clean Cu(111), reaction C3H7Cl2Si* + H2O → C3H8Cl2Si + OH* at a full inhibitor layer of trichloro(propyl)silane (bound by Si(nPr)Cl3 → SiC3H7Cl2* + Cl*; 2.0 per nm²), 1.48 nm² periodic slab, gas held at 10 Pa
functional: transition-state theory on rev-vdW-DF2//r2SCAN+rVV10
remark: r2SCAN+rVV10 missed its lab check on layers' densities and losses; includes a rearrangement of the surface
Arrhenius activation energy of the reaction from the adsorbed state (250 °C): 1.07 eV
log10 of the rate constant of the reaction from the adsorbed state in s⁻¹ (250 °C): 2.4

amorphous SiO2 with 4.1 OH/nm², reaction O-[C3H9Si]* + Hf(NO3)4 → O-Hf(NO3)3* + [C3H9Si]NO3 at a full inhibitor layer of (dimethylamino)trimethylsilane (bound by SiMe3(NMe2) + H* → SiC3H9* + C2H7N; 2.8 per nm²), 1.45 nm² periodic slab, gas held at 10 Pa
functional: transition-state theory on optB88-vdW//r2SCAN+rVV10
remark: not checked against measurements; one patch of a glass that a learned potential made; the slab has a lower form; with estimated vibrations
Arrhenius activation energy of the reaction from the adsorbed state (250 °C): 1.97 eV
log10 of the rate constant of the reaction from the adsorbed state in s⁻¹ (250 °C): -7.4
log10 of the reverse rate constant in s⁻¹ (250 °C): 5.5
log10 of the reaction probability per collision (250 °C): -17.2

a-Si3N4 with 4.3 NH2/nm² and 4.3 NH/nm², reaction N-H* + SiH3Me → N-SiH2Me* + H2 (SiH3Me = methylsilane), 1.16 nm² periodic slab, gas held at 10 Pa
functional: transition-state theory on HSE06-D3(BJ)//r2SCAN+rVV10
remark: r2SCAN+rVV10 missed its lab check on sticking probabilities; its edge-sharing tetrahedra may be unusually reactive; one patch of a glass that a learned potential made; the slab has a lower form
Arrhenius activation energy of the reaction from the adsorbed state (250 °C): 1.29 eV
log10 of the rate constant of the reaction from the adsorbed state in s⁻¹ (250 °C): -1.8
log10 of the reverse rate constant in s⁻¹ (250 °C): -8.1
log10 of the reaction probability per collision (250 °C): -13.7

clean Ru(0001), reaction Hf(MeCp)2Me(OMe) → C14H19HfO* + H* (by C-H scission; Hf(MeCp)2Me(OMe) = methoxo(methyl)bis(methylcyclopentadienyl)hafnium) at a full inhibitor layer of butanethiol (bound by BuSH → C4H9S* + ½ H2; 5.7 per nm²), less one molecule per cell,, 1.57 nm² periodic slab, gas held at 10 Pa
functional: transition-state theory on optB88-vdW//r2SCAN+rVV10
remark: not checked against measurements; an unconfirmed saddle; with estimated vibrations
Arrhenius activation energy of the reaction from the adsorbed state (250 °C): 1.91 eV
log10 of the rate constant of the reaction from the adsorbed state in s⁻¹ (250 °C): -7.9
log10 of the reverse rate constant in s⁻¹ (250 °C): 8.7
log10 of the reaction probability per collision (250 °C): -18.1

bare Mo(110), reaction [CHO2]* + Mo(CO)6 → [CHO2]Mo(CO)5* + CO at a full inhibitor layer of HCOOH (bound by HCOOH → CHO2* + ½ H2; 7.2 per nm²), less one molecule per cell,, 1.54 nm² cell, gas at 10 Pa
functional: transition-state theory on r2SCAN+rVV10
remark: not checked against measurements; with estimated vibrations
Arrhenius activation energy of the reaction from the adsorbed state (250 °C): 1.66 eV
log10 of the prefactor of the reaction from the adsorbed state in s⁻¹ (250 °C): 13.1
log10 of the rate constant of the reaction from the adsorbed state in s⁻¹ (250 °C): -2.9
log10 of the reverse rate constant in s⁻¹ (250 °C): -1.3
Arrhenius activation energy of desorption of the gaseous product (250 °C): 1.65 eV
log10 of the prefactor of desorption of the gaseous product in s⁻¹ (250 °C): 17.6

amorphous Al2O3 with 7.2 OH/nm², reaction O-H* + SiMe2(nOct)(NMe2) → O-SiMe2(nOct)* + HNMe2 (SiMe2(nOct)(NMe2) = (dimethylamino)dimethyl(octyl)silane), 2.22 nm² periodic slab, gas held at 10 Pa
functional: transition-state theory on optB88-vdW//r2SCAN+rVV10
remark: r2SCAN+rVV10 missed its lab check on sticking probabilities; a lower path may exist; crowded by its periodic images; one patch of a glass that a learned potential made; the slab has a lower form
Arrhenius activation energy of the reaction from the adsorbed state (250 °C): 1.22 eV
log10 of the rate constant of the reaction from the adsorbed state in s⁻¹ (250 °C): 1.3

clean W(110), reaction Zr(NMe2)4 → C8H23N4Zr* + H* (by C-H scission; Zr(NMe2)4 = tetrakis(dimethylamido)zirconium), 1.13 nm² periodic slab, gas held at 10 Pa
functional: transition-state theory on r2SCAN+rVV10
remark: this method missed its lab check on sticking probabilities
Arrhenius activation energy of the reaction from the adsorbed state (250 °C): 0.28 eV
log10 of the prefactor of the reaction from the adsorbed state in s⁻¹ (250 °C): 13.2
log10 of the rate constant of the reaction from the adsorbed state in s⁻¹ (250 °C): 10.5
log10 of the reverse rate constant in s⁻¹ (250 °C): -0.5
log10 of the reaction probability per collision (250 °C): 0.0

hydroxylated monoclinic ZrO2(-111), with 4.5 bridging OH per nm², reaction O-H* + Ru(EtCp)2 → O-Ru(EtCp)* + EtCpH (Ru(EtCp)2 = bis(ethylcyclopentadienyl)ruthenium) at a full inhibitor layer of acetic acid (bound by AcOH + OH* → C2H3O2* + H2O; 4.5 per nm²), less one molecule per cell,, 1.33 nm² cell, gas at 10 Pa
functional: transition-state theory on rev-vdW-DF2//r2SCAN+rVV10
remark: not checked against measurements; with estimated vibrations
Arrhenius activation energy of the reaction from the adsorbed state (250 °C): 2.92 eV
log10 of the rate constant of the reaction from the adsorbed state in s⁻¹ (250 °C): -15.6
log10 of the reverse rate constant in s⁻¹ (250 °C): 6.1
log10 of the reaction probability per collision (250 °C): -26.2

bare TiN(100), reaction Hf(NMe2)4 → C8H23HfN4* + H* (by C-H scission, on the surface's metal atoms; Hf(NMe2)4 = tetrakis(dimethylamido)hafnium) at a full inhibitor layer of acetic acid (bound by AcOH → C2H3O2* + ½ H2; 5.6 per nm²), 1.78 nm² cell, gas at 10 Pa
functional: transition-state theory on optB88-vdW//r2SCAN+rVV10
remark: not checked against measurements; from a constrained structure, not a true saddle; its electronic state is in doubt; with estimated vibrations
Arrhenius activation energy of the reaction from the adsorbed state (250 °C): 2.94 eV
log10 of the rate constant of the reaction from the adsorbed state in s⁻¹ (250 °C): -20.6

amorphous HfO2 with 6.7 OH/nm², reaction OH* + AcOH → OAc* + H2O (AcOH = acetic acid), 1.19 nm² periodic slab, gas held at 10 Pa
functional: transition-state theory on HSE06-D3(BJ)//r2SCAN+rVV10
remark: r2SCAN+rVV10 missed its lab check on sticking probabilities; one patch of a glass that a learned potential made; with estimated vibrations
Arrhenius activation energy of the reaction from the adsorbed state (250 °C): 0.21 eV
log10 of the rate constant of the reaction from the adsorbed state in s⁻¹ (250 °C): 11.1
log10 of the reverse rate constant in s⁻¹ (250 °C): 12.9
log10 of the reaction probability per collision (250 °C): 0.0